Calculated properties

Compound & Space group & Case & Method & Remark & Result & measured \\
\hline
cobalt diarsenide & P21/c & - & DFT (PBEsol) & doubtful: the gap is so narrow that the bands may be crossed or inverted & computed energy band gap 0.1 eV & band gap 0.35 eV (thermal gap, approximate) \\
ordered ZnS0.5Te0.5 & P3m1 & - & r2SCAN meta-GGA & without LO-TO splitting & highest Γ-point phonon frequency 328 cm⁻¹ & - \\
AgAuIn2Bi2 & F222 & - & DFT (PBEsol) & - & incompressibility 68 GPa & - \\
PtTiS3Se & P3m1 & - & DFT (PBEsol) & doubtful: it includes the strain energy of another functional's geometry & formation energy -0.6 eV per atom & - \\
AuLa2Si & Pmmm & - & PBEsol+D3 & - & cell volume per atom 24 A^3/atom & - \\
HfSiGe2O8 & Cmmm & - & DFT-LDA & doubtful: it includes the strain energy of another functional's geometry & formation energy -2.7 eV per atom & - \\
SnNbSSe3 & P3m1 & - & r²SCAN+rVV10 & - & cell volume per atom 23 A^3/atom & - \\
Pb3Mg2S5 & R-3m & - & r2SCAN meta-GGA & - & formation energy -1.0 eV per atom & - \\
ZnTaNO2 & I4/mcm & - & mBEEF & - & electron effective mass 0.18 mₑ & - \\
AlCuPt2Co2 & P4mm & - & MACE-MPA-0 (machine-learned potential) & - & elastic stiffness c44 113.2 GPa; Poisson's ratio (Hill) 0.323; longitudinal sound velocity v_l (polycrystalline) 4.835 km s⁻¹; shear sound speed (polycrystalline) 2.473 km s⁻¹; Debye temperature from elastic wave velocities 350.0 K & - \\
InKS2 & R3m & - & HSE06 hybrid DFT & - & computed energy band gap 3.0 eV & - \\
Hg2Cd2SSe3 & P3m1 & - & Stillinger-Weber (force field) & - & elastic stiffness c44 23.58 GPa; Poisson's ratio (Hill) 0.297; longitudinal sound velocity v_l (polycrystalline) 3.640 km s⁻¹; shear sound speed (polycrystalline) 1.954 km s⁻¹; Debye temperature from elastic wave velocities 216.3 K & - \\
B2 FeCo & - & -2.4% (110) biaxial strain & r2SCAN meta-GGA & - & computed energy band gap 0.0 eV & unstrained FeCo (phase not stated): band gap 0 eV (metallic, no gap) \\
Ga2Ta3B2 & Immm & - & r²SCAN+SOC & - & cell volume per atom 13 A^3/atom & - \\
VCuAl2 & P4/mmm & - & r2SCAN meta-GGA & - & electrical resistivity at 300 K 9 μΩ-cm & - \\
Ta2Zn3O8 & Cmce & - & PET-OMAD-S (machine-learned potential) & - & incompressibility 115 GPa & - \\